Computed values

[HISS] Eu2Pd3 (Immm): density of states within about 0.2 eV of the Fermi level = 0.249 states/eV per atom, spin polarisation near the Fermi level = -2.97 %, largest spin moment on one atom = 6.980 μB
[HSEsol] B2 AlNi, shear strain of +2.25% between the [001] and [110] directions: density of states within about 0.2 eV of the Fermi level = 0.294 states/eV per atom, mean Fermi velocity = 9.734 10⁵ m/s, energy relative to the unstrained cell = 2.300 meV/atom, shear stress = 2.866 GPa
[MS2] PbSi2 (P2/m): calculated band gap = 0.00 eV
[BEEF-vdW] AsBi2PY4 (P2/m): density of states within about 0.2 eV of the Fermi level = 0.204 states/eV per atom
[PBEsol on HSE06 bands+SOC] In2N4ScY (R-3m), uniaxial strain ∥ [0001]: +1.6%: electron mobility at 300 K (mean over directions) = 177.6 cm²/(V s), electron mobility at 300 K (along the stress) = 189.3 cm²/(V s), electron mobility at 300 K (across the stress, on average) = 171.7 cm²/(V s)
[PET-OMAD-S (machine-learned potential)] Cd4LaY (F-43m): shear modulus (Hill average) = 26.63 GPa, Young's modulus (Hill average) = 69.68 GPa, elastic constant C11 = 97.82 GPa, elastic constant C12 = 41.94 GPa, elastic constant C44 = 25.79 GPa, Poisson's ratio (Hill average) = 0.308
[r2SCAN+rVV10] Na3S2SbSe2 (Fmm2): hole mass (harmonic mean over directions) = 0.783 m_e
[DFT-HSE06] AsK2Na (F-43m): density = 2.521 g/cm³, mean distance to the nearest neighbour = 3.352 Å, lattice constant a = 7.742 Å, mean distance from the As site to its 8 nearest neighbours = 3.352 Å
[PET-MAD-S 1.6 (machine-learned potential)] AlInZnZr (Pmmm) (remark: without LO-TO splitting): highest zone-center phonon frequency = 304 cm⁻¹
[PBE0] cubic perovskite Br3CaCs, uniaxial strain ∥ [001]: +1%: calculated smallest direct gap = 6.667 eV
[DFT (LDA)] AlAuCuHf (F-43m): volume = 15.7 Å³ per atom
[DFT-HSE06] Mg2PbSe4Zn (I-42m): lattice constant a = 6.221 Å, lattice constant c = 11.73 Å, density = 4.661 g/cm³, mean distance to the nearest neighbour = 2.568 Å, mean distance from Mg to its 4 nearest neighbours = 2.600 Å
[PET-MAD-S 1.6 (machine-learned potential)] Y3Zr3Sb2As4 (P-1): formation energy = -1.38 eV per atom
[LDA (VWN)] MoRuV6 (P4/mmm): density of states within about 0.2 eV of the Fermi level = 0.962 states/eV per atom
[mBJ] Li2Rb2SeTe (P4mm): mean electron effective mass = 0.35 electron masses
[r2SCAN+D3(BJ)] Bi3S4SbTe2 (Pm) (remark: doubtful): mean electronic relative permittivity = 16.23, long-wavelength refractive index (mean over directions) = 4.029